Q: What does PET-MAD-S 1.6 (machine-learned potential) give for the Sn_Ge defect in B20 RhGe (1 in 16)?
A: The substitutional energy is 0.23 eV.

Q: What does PBE+D3(BJ) give for a sheet of GeSe2?
A: The electron affinity χ is 4.35 eV.

Task: estimate the LDA result for a two-dimensional crystal of niobium tungsten sulfide (NbWS4) (No. 8) (2 layers).
Answer: vacuum work function 6.17 eV

Task: estimate the r2SCAN result for the (11-20) surface of ZrTiN2 (R-3m) (7.8 Å film) (remark: doubtful).
Answer: electronic density of states near the Fermi level (within about 0.2 eV) 0.464 states/eV per atom

Q: What does r2SCAN give for the (11-20) surface plane of Au3AgIn intermetallic (No. 156) (4.6 Å film) (remark: doubtful: it includes the strain energy of another functional's geometry)?
A: The surface energy per unit area is 0.79 J/m2.

Q: What does revPBE give for the neutral F_i defect in thiospinel ZnCo2S4 (28-atom cell) (remark: doubtful: the moment doesn't fit the electron count, so bands are partly filled on this k-mesh)?
A: The net spin magnetization integrated over the cell is 0.819 μ_B and the largest on-site spin moment is 0.630 μ_B.

Q: What does PBE give for lead germanide (PbGe) (No. 216)?
A: The atomic volume is 33.2 Å3/atom.

Q: What does PBE give for the (100) surface plane of titanium silicide (TiSi) (No. 65) (9.1 Å film)?
A: The electronic density of states near the Fermi level (within about 0.2 eV) is 0.813 states/eV per atom.